{"formula": "W3MoSi8", "sg": "Cmmm", "case": "+3.6% biaxial strain in the (010) plane", "xc": "r2SCAN meta-GGA", "lattice constant a [Å]": 6.658, "lattice constant b [Å]": 15.45, "lattice constant c [Å]": 3.326, "density [g/cm³]": 8.467, "mean distance to the nearest neighbour [Å]": 2.557, "shortest distance from Si to its first shell of neighbours [Å]": 2.536}
{"formula": "RbCrVCl6", "sg": "P-31c", "case": "+1.5% biaxial strain in the (0001) plane, other dimensions held", "xc": "r2SCAN meta-GGA", "net moment [μB per atom]": 0.67}
{"formula": "tetragonal NiAu₂Cr", "sg": "I4̄m2, No. 119", "case": "-2.4% axial strain in the [110] direction", "xc": "DFT (PBEsol)", "net moment [μB per atom]": 0.00}
{"formula": "tetragonal CoFe₄Ta₅", "sg": "P4/mmm, No. 123", "xc": "WC", "net moment [μB per atom]": 0.51}
{"formula": "hexagonal Bi₂FeTb₆", "sg": "P6̄2m, No. 189", "xc": "PBEsol+DMFT", "largest lasting moment of a d shell in the paramagnet [μB]": 0.492, "largest instantaneous moment of a d shell [μB]": 1.924, "mass enhancement of the quasiparticles": 1.113}
{"formula": "tetragonal BiCuAg", "sg": "I4/mmm, No. 139", "case": "+1.2% axial strain in the [100] direction", "xc": "TPSS", "density of states within about 0.2 eV of the Fermi level [states/eV per atom]": 0.446}
{"formula": "La3Pd4Ag4", "sg": "Immm", "case": "on the lattice of La3Pd4Zn4", "xc": "r2SCAN meta-GGA", "bulk modulus [GPa]": 122}
{"formula": "orthorhombic Sn₃Cu₇Pd₂", "sg": "Imm2, No. 44", "xc": "DFT-LDA", "density of states within about 0.4 eV of the Fermi level [states/eV per atom]": 0.317}